[PBEsol ΔSCF on r2SCAN+rVV10 geometries] bare Si0.5Ge0.5(100), with buckled dimers (p(2×2)), surface Si atom (bonded to Si and Ge, and to 2 O of the adsorbate; 0.4 Å below the adsorbate-free surface's top heavy atom) beside reacted H2O2 (split into OH (on Ge and Si) and OH (on Si)), coverage 0.82 per nm² (remark: one random arrangement of the alloy; other products may be lower): Si 2p3/2 binding energy (referenced to the vacuum level of the adsorbate-free surface, calibrated to one measured line) = 105.93 eV, Si 2p3/2 BE shift from the substrate signal = 1.64 eV
[HSE06] hexagonal lanthanum sesquioxide, pair made of a F dopant on an O site and a Zr dopant on a La site, charge -1, spin 1/2, on the O site with 6 La at a mean 2.73 Å, about C1 symmetry, nucleus: La with 6 O at 2.35 to 2.93 Å and 1 F at 2.77 Å, with the most spin (remark: the cell is far too small for this state): net unpaired spin inside the atomic Voronoi polyhedron = 0.118 electrons, s-orbital spin population in the atom's PAW sphere = 0.001 electrons, p-orbital spin population in the atom's PAW sphere = 0.005 electrons, Nd↑ − Nd↓ in the atom's PAW sphere = 0.044 electrons, f-projected spin magnetization within the atom's PAW sphere = 0.011 electrons
[r2SCAN+rVV10] α-cristobalite SiO2(101) with 4.9 NH2 per nm², etch step (*O)2Si(OH)2 + H2O(g) → (*O)Si(OH)3 + *OH (H2O breaking the Si-O back bond; once the site has reacted with 1 H2O), lateral cell size: 1.63 nm² (remark: the surface is metastable, as it has a lower form): change Δp in the outward component of the cell's electric dipole moment from the starting surface to the final state with products adsorbed = 0.08 e Å
[HSE06] V_Ge near the GeO2/Ge(001) interface, 0.9 Å into the Ge from interface 1, at a site bonded to 2 Ge + 2 O (remark: one site in one model; the defect moves or rebonds away from this site; includes a wider rearrangement of the stack; the carrier is trapped on other atoms nearby; not converged with the cell's size; this method missed its lab check): effective electron correlation energy, U_eff, of the defect in charge state -1 = -0.71 eV
[HSE06-D3(BJ)//r2SCAN+rVV10] hydroxylated monoclinic HfO2(001), with 7.6 bridging OH per nm², reaction O-H* + O-SiH(NMe2)2* → (O)2SiH(NMe2)* + HNMe2 (later ligand exchange; following O-H* + SiH(NMe2)3 → O-SiH(NMe2)2* + HNMe2; the grafted Si is bonded to one O of the surface), 1.06 nm² cell (remark: r2SCAN+rVV10 missed its lab check on barriers; a higher saddle may lie on the way; a lower path may exist; the path ends above the lowest product, and the step's own rise may be far lower): effective barrier with desorption included (largest climb from any state to a later one along the reaction path) = 0.99 eV
[r2SCAN on HSE06 geometries] gallium mononitride, pair made of a Mg dopant on a Ga site and the F interstitial, charge -1, spin 1/2, about Cs symmetry, nucleus: F with 1 Mg at 1.85 Å, part of the defect, 2.18 Å from the atom with the most spin: net unpaired spin inside the atomic Voronoi polyhedron = 0.080 electrons
[r2SCAN with HSE06 band edges] zirconium(IV) silicate in I41/amd, Cu dopant on a Zr site (remark: this method missed its lab check): highest stable charge state = 1 e, q_min (lowest stable charge state) = -3 e
[r2SCAN] In-Ga-O in the amorphous phase (In:Ga at. ratio 1:2), O atom (bonded to 3 In; 3.05 Å from the defect) at an O vacancy (charge 0; the missing O was bonded to 3 In and 1 Ga; nearest metals Ga at 1.8 Å, In at 2.0 Å, In at 2.0 Å, In at 2.8 Å and In at 3.6 Å) (remark: not checked against measurements; a learned potential made the glass; with the core hole its sign may differ): initial-state O 1s core-level binding energy shift relative to the O average in the defect-free film = -0.13 eV, initial-state oxygen 1s core-electron binding energy minus that of the same atom without the defect = -0.09 eV